Computed values

Task: estimate the an optimally tuned hybrid (PBE-based) result for F4GaHg [P-1, triclinic].
Answer: short-range HFX fraction αSR (tuned) 53.1 % and quadratic spread of the Wannier function used to tune the functional 2.34 Å²

Q: What does PBEsol give for CaSi2Tc2 [I4/mmm, tetragonal]?
A: The formation energy per atom is -0.5 eV per atom.

Q: What does PBEsol give for Ge2LiN3 [Cmc21, orthorhombic]?
A: The density ρ is 4.85 g cm⁻³.

Q: What does r²SCAN+rVV10 give for AcRbS2 [R-3m, rhombohedral]?
A: The density ρ is 4.81 g cm⁻³, the decomposition energy ΔEd (compound minus competing phases) is -126 meV per atom and the E_coh per atom is 4.89 eV per atom.